Within HISS, an O vacancy with added NH near the interface of amorphous Al2O3 on β-Ga2O3(-201) (1.1 Å into the amorphous Al2O3 from interface 1) (remark: one site in one model; the passivant doesn't stay bonded at the defect; not checked against measurements) is found to have an EB vs. free NH radical, positive if bound, constant charge +1 of 5.40 eV.
Within HSE06, a vacant O site with NH introduced, near the interface of amorphous SiO2 on amorphous InGaZnO4 (0.3 Å into the amorphous SiO2 from interface 1) (remark: one site in one model; a nearby site is lower; a lower state of another sort isn't counted; the passivant doesn't stay bonded at the defect; includes a wider rearrangement of the stack; an unsure charge correction; not checked against measurements) is found to have a BE w.r.t. free NH radical (EF at amorphous InGaZnO4 VB maximum, positive = bound) of 8.40 eV.
Within HSE06, a vacant O site with NH introduced, near the interface of amorphous HfO2 on amorphous InGaZn4O7 (0.6 Å into the amorphous InGaZn4O7 from interface 1) (remark: one site in one model; a nearby site is lower; a lower state of another sort isn't counted; includes a wider rearrangement of the stack; a lower structure may be missing; the passivant doesn't stay bonded at the defect; an unsure charge correction; its depth differs with its charge; not checked against measurements) is found to have a BE w.r.t. free NH radical (EF at amorphous InGaZn4O7 VB maximum, positive = bound) of 10.39 eV and a binding energy of NH relative to the free radical (Fermi energy at the centre of the band gap of amorphous InGaZn4O7, positive if favourable) of 5.44 eV.